Calculated properties

Calculations on a surface W atom (bonded to 10 W, and to Al of the adsorbate; level with the adsorbate-free surface's top heavy atom) beside intact adsorbed AlMe2Cl on bare W(110) slab (surface concentration Γ = 0.88 nm⁻²) with r2SCAN ΔSCF on r2SCAN+rVV10 geometries (remark: its lab check passed, but had no case like this; at best metastable, as a reacted form is lower) yield a binding energy of the W 4f7/2 photoemission line (zero at the Fermi level, calibrated using one measured line) of 31.03 eV, a W 4f7/2 CLS relative to the substrate component of -0.36 eV, an initial-state term of ΔEB(W 4f7/2) relative to the substrate line of -0.22 eV and a W 4f7/2 core-level shift from the substrate line (final-state part only) of -0.14 eV.